First-principles data

When the reaction Ru(EtCp)2 → C14H17Ru* + H* (by C-H scission; Ru(EtCp)2 = bis(ethylcyclopentadienyl)ruthenium) at a full inhibitor layer of 1,2,4-triazole (bound by triazole → C2H2N3* + ½ H2; 5.4 per nm²) on clean (111) facet of Cu (1.48 nm² cell) is calculated with optB88-vdW//r²SCAN+rVV10 (remark: not checked against measurements; the inhibitors move aside, over an unknown barrier), the ΔE_rxn (separated reactants → adsorbed products) is 0.50 eV. When the reaction TiI4 → TiI3* + I* at a full inhibitor layer of aniline (bound by aniline → C6H6N* + ½ H2; 4.5 per nm²), less one molecule per cell, on bare (100) face of TiN (1.78 nm² cell) is calculated with r²SCAN+rVV10, the Bader charge of the reacting I atom at the transition state is -0.55 e.